## Nb3WSe4S4 (space group P1)
PBE+D3(BJ) results
mixing enthalpy with respect to C2/m WSeS and C2/m NbSeS: 9.303 meV atom⁻¹